Formula, Case, Theory, Remark, Result
amorphous In-Ga-Zn oxide (In:Ga:Zn = 1:3:6), "In atom (bonded to 5 O; 2.91 Å from the defect) at interstitial H (charge +1; as a hydroxyl; nearest metals Zn at 2.3 Å, Zn at 2.4 Å, Zn at 2.8 Å, Zn at 2.9 Å and In at 2.9 Å)", LAK on r2SCAN geometries, "such values missed their lab check, which had only other elements; a learned potential made the glass", ¹¹⁵In quadrupolar coupling constant C_Q 115 MHz
"O-covered Ir(111) (0.25 ML, fcc sites, 2×2)", "Sn atom (in ClSn; bonded to Cl, and to 3 Ir of the surface) of reacted SnCl4 (split into ClSn (on Ir) and 3 × Cl (on Ir)), coverage 0.98 per nm²", r2SCAN+rVV10, other products may be lower, bond length d(Sn-Cl) 2.31 Å; min. Sn-Ir bond length (to surface) 2.72 Å; longest Sn–Ir bond length to the surface 2.73 Å; z coordinate relative to the highest non-hydrogen atom of the slab without adsorbate 1.0 Å
Si vacancy near the interface of nitrided SiO2 on Si0.75Ge0.25(110) strained to Si, "2.7 Å into the Si0.75Ge0.25 from interface 1, at a site bonded to 2 Ge + 2 Si", hybrid DFT (HSE06), one site in one model; one charge is only metastable; a nearby site is lower; a lower state of another sort isn't counted; includes a wider rearrangement of the stack; its rebonding leaves an atom further out short of a bond; not converged with the cell's size; this method missed its lab check, "ET,vert(+2→+1) − EV(Si0.75Ge0.25) 0.07 eV; Franck-Condon shift in the final state of the +2 → +1 charge transition 0.34 eV; offset ΔQ of the potential energy minima in the configuration coordinate diagram, +2/+1 3.1 amu^½ Å"
the reaction CH3CH(CH3)N* → CH3C(CH3)N* + H* on Al-terminated Ni2Al3(10-11), -, optB88-vdW//rev-vdW-DF2, not checked against measurements, "energy change of the surface reaction, each species adsorbed on its own 0.08 eV"
baddeleyite-type HfO2, "complex of Lu incorporated on the Hf sublattice and Al incorporated on the Hf sublattice, charge -1, spin 1/2, about C1 symmetry, nucleus: Hf with 7 O at 2.02 to 2.30 Å, 2.14 Å from the atom with the most spin", r2SCAN on HSE06 geometries, this charge is never the stable one, atomic spin population (Voronoi partitioning) -0.015 electrons
GeSe2 with an amorphous structure, "reaction Se-Se + CH3OH → Se-OCH3 + H-Se of one molecule with one Se-Se bond, at one 2.36 Å bond picked for a low transition state, with the attacked Se bonded to 1 Ge and 1 Se, and the leaving Se to 1 Se and 1 Ge at an angle of 101° to the bond, at the transition state", r2SCAN+rVV10, a learned potential made the glass; a higher saddle may lie on the way, imaginary frequency ωi of the unstable mode in an otherwise rigid glass 355 cm⁻¹; Se(attacked)–Se(leaving) distance 3.74 Å; interatomic distance from the attacked Se center to the O of the reacting molecule 1.91 Å; distance between the O of the molecule and the transferred H 1.21 Å; r(leaving Se···transferred H) 1.75 Å
"m-HfO2 (-111) slab in vacuum (P21/c, 6 cation layers)", "bare, doped with 2 Al for Hf and 1 O vacancy per 44 Å² cell, dopants in the second cation layer", PBEsol on r2SCAN+rVV10 geometries, not checked against measurements; includes a move of the O vacancy to the surface, doping-induced change in the vacuum level difference (dopant-side surface minus opposite surface) -0.24 eV
gaseous SiBr(NMe2)3, name: bromotris(dimethylamino)silane, binary-encounter-Bethe (BEB) theory on G0W0 levels//ωB97X-D3(BJ), not checked against measurements, total electron ionization cross section at 70 eV 33.3 Å²; total electron ionization cross section at 100 eV 32.1 Å²; total electron ionization cross section at 200 eV 25.1 Å²; total electron ionization cross section at 500 eV 14.5 Å²; total electron ionization cross section at 1000 eV 8.74 Å²